When cubic CaH<sub>2</sub> [Fm-3m] is calculated with HSE, the calculated least direct gap is 4.16 eV.
We ran r²SCAN on tetragonal BrNTh [P4/nmm] and found that its electronic permittivity by r2SCAN is 5.85.
When orthorhombic Ga<sub>2</sub>Ti [Cmmm] is calculated with r²SCAN, the volume is 15 Å³ per atom.
When tetragonal Cs<sub>2</sub>GeMgSe<sub>4</sub> [I-42m] is calculated with at 0 K, r2SCAN+rVV10, the largest clamped Pockels coefficient r is 3.09 pm/V, the largest clamped n³r is 29.7 pm/V and the clamped n³r over the permittivity along the field in the best direction is 4.28 pm/V.
When hexagonal BaBi [P6<sub>3</sub>/mmc] is calculated with GGA-PBE, the lowest optical vibration at Γ is -71 cm⁻¹ and the highest vibration at Γ, without the longitudinal shift is 91 cm⁻¹.
We ran r²SCAN on rhombohedral BaClRbTe [R3m] and found that its volume is 41 Å³ per atom.
We ran r2SCAN+rVV10 on rhombohedral Cl<sub>3</sub>MgNa [R3c] (remark: without LO-TO splitting) and found that its highest zone-center phonon is 288 cm⁻¹.
We ran HSE on PaNS [P4/nmm] and found that its calculated band gap is 0.6 eV.